Calculated properties

berryite (Ag$_2$Pb$_3$Bi$_7$Cu$_3$S$_{16}$) by r2SCAN → nearest neighbours (Cu–S) 2.25 Å, nearest neighbours (Ag–S) 2.44 Å, nearest neighbours (Bi–S) 2.59 Å, nearest neighbours (Pb–S) 2.85 Å
La3ZnGa2 [P-3m1] by r2SCAN → mean Bader charge (La) 1.19 e, mean Bader charge (Zn) -0.91 e, mean Bader charge (Ga) -1.33 e
hexagonal Zr$_4$C$_2$SbP [P-6m2] by r2SCAN → volume 16.9 Å³/atom
KMnO4 [Pnma, orthorhombic] by r2SCAN → mean Bader basin volume (K) 19.1 Å³, mean Bader basin volume (Mn) 7.0 Å³, mean Bader basin volume (O) 17.0 Å³